DFT results

Q: What does LAK on r2SCAN geometries give for an O atom (neighbours Zn at 1.92 Å (which has 4 O), Zn at 1.99 Å (4 O), Zn at 2.11 Å (4 O), In at 2.12 Å (4 O); 2.94 Å from the defect) at an O vacancy (charge +1; the missing O was bonded to 1 In and 3 Zn; nearest metals In at 2.2 Å, Zn at 2.4 Å, Zn at 2.5 Å, Zn at 2.6 Å and Zn at 3.3 Å) in amorphous indium-zinc oxide (1:2 In:Zn) (remark: a learned potential made the glass; the structure isn't a minimum in HSE06; it may ionize in a larger cell; this form is never the stable one in HSE06)?
A: The s contribution to the local spin moment in the PAW sphere is 0.007 electrons and the p contribution to the atom's net spin in its projector augmented-wave (PAW) sphere is 0.080 electrons.

Task: estimate the DFT-r2SCAN result for an O atom (neighbours Zn at 1.90 Å (which has 3 O), In at 2.08 Å (5 O), In at 2.12 Å (6 O); 2.55 Å from the defect) at interstitial H (charge 0; as H on metal; nearest metals Zn at 1.7 Å, Zn at 2.0 Å, Ga at 2.7 Å, Zn at 2.9 Å and In at 3.2 Å) in amorphous InGaZnO₄ (remark: a learned potential made the glass; this form is never the stable one in HSE06).
Answer: s contribution to the local spin moment in the PAW sphere 0.003 electrons and p contribution to the atom's net spin in its projector augmented-wave (PAW) sphere 0.098 electrons

Q: What does DFT-r2SCAN give for an O atom (neighbours Ga at 1.92 Å (which has 5 O), In at 2.15 Å (4 O), In at 2.21 Å (5 O), In at 2.38 Å (6 O); 3.55 Å from the defect) at an O vacancy holding one H (charge 0; as H on metal; the missing O was bonded to 1 In and 2 Zn; nearest metals Zn at 1.8 Å, Zn at 1.8 Å, In at 2.6 Å, Ga at 3.3 Å and Ga at 3.7 Å) in amorphous 1:2:1 indium-gallium-zinc oxide (remark: a learned potential made the glass; this form is never the stable one in HSE06)?
A: The s contribution to the local spin moment in the PAW sphere is 0.007 electrons and the p contribution to the atom's net spin in its projector augmented-wave (PAW) sphere is 0.083 electrons.

Q: What does LAK on r2SCAN geometries give for a Zn atom (neighbours O at 1.95, 1.98, 2.01 and 2.34 Å; nearest metal Zn at 2.79 Å; 2.11 Å from the defect) at an O vacancy (charge +1; the missing O was bonded to 1 In and 3 Zn; nearest metals In at 1.9 Å, Zn at 2.0 Å, Zn at 2.1 Å, Zn at 2.3 Å and Zn at 3.4 Å) in amorphous indium-zinc oxide (1:3 In:Zn) (remark: a learned potential made the glass; it may ionize in a larger cell; this form is never the stable one in HSE06)?
A: The s contribution to the local spin moment in the PAW sphere is 0.008 electrons, the p contribution to the atom's net spin in its projector augmented-wave (PAW) sphere is 0.007 electrons and the d-projected spin population within the atomic PAW sphere is 0.005 electrons.

Q: What does DFT-r2SCAN give for a Ga atom (neighbours O at 1.86, 1.86 and 1.94 Å; nearest metal Ga at 3.07 Å; 1.73 Å from the defect) with the most spin in its sphere at an O vacancy (charge +1; the missing O was bonded to 2 Ga and 1 Zn; nearest metals Ga at 1.7 Å, Ga at 2.9 Å, Zn at 3.0 Å, Ga at 3.0 Å and Ga at 3.7 Å) in amorphous gallium-zinc oxide (1:1 Ga:Zn) (remark: a learned potential made the glass; this form is never the stable one in HSE06)?
A: The s contribution to the local spin moment in the PAW sphere is 0.179 electrons, the p contribution to the atom's net spin in its projector augmented-wave (PAW) sphere is 0.136 electrons and the d-projected spin population within the atomic PAW sphere is -0.002 electrons.

Q: What does DFT-r2SCAN give for an In atom (neighbours O at 2.08, 2.09, 2.21, 2.22, 2.23 and 2.34 Å; nearest metal In at 3.14 Å; 4.95 Å from the defect) at an O vacancy (charge +1; the missing O was bonded to 3 Ga; nearest metals Ga at 1.9 Å, Ga at 2.1 Å, Ga at 2.3 Å, Ga at 3.3 Å and In at 3.4 Å) in amorphous indium-gallium oxide (1:1 In:Ga) (remark: a learned potential made the glass; the structure isn't a minimum in HSE06; it may ionize in a larger cell; this form is never the stable one in HSE06)?
A: The s contribution to the local spin moment in the PAW sphere is 0.004 electrons, the p contribution to the atom's net spin in its projector augmented-wave (PAW) sphere is 0.003 electrons and the d-projected spin population within the atomic PAW sphere is 0.001 electrons.

Task: estimate the HSE06 on r2SCAN geometries result for a Ga atom (neighbours O at 1.87, 1.88 and 1.97 Å; nearest metal Ga at 2.63 Å; 1.12 Å from the defect) with the most spin in its sphere at an O vacancy (charge +1; the missing O was bonded to 2 Ga and 1 Zn; nearest metals Ga at 1.1 Å, Ga at 2.1 Å, Zn at 2.4 Å, Zn at 3.1 Å and Zn at 3.6 Å) in amorphous 1:3:6 indium-gallium-zinc oxide (remark: a learned potential made the glass; this form is never the stable one in HSE06).
Answer: s contribution to the local spin moment in the PAW sphere 0.054 electrons, p contribution to the atom's net spin in its projector augmented-wave (PAW) sphere 0.088 electrons and d-projected spin population within the atomic PAW sphere 0.021 electrons

Q: What does HSE06 on r2SCAN geometries give for an O atom (neighbours Zn at 2.08 Å (which has 4 O), In at 2.17 Å (5 O), In at 2.25 Å (6 O), In at 2.27 Å (6 O); 2.4 Å from the defect) at interstitial H (charge 0; as H on metal; nearest metals In at 2.4 Å, Zn at 2.7 Å, Zn at 2.8 Å, Zn at 3.0 Å and In at 3.1 Å) in amorphous 3:1:2 indium-gallium-zinc oxide (remark: a learned potential made the glass; the structure isn't a minimum in HSE06; this form is never the stable one in HSE06)?
A: The s contribution to the local spin moment in the PAW sphere is 0.003 electrons and the p contribution to the atom's net spin in its projector augmented-wave (PAW) sphere is 0.058 electrons.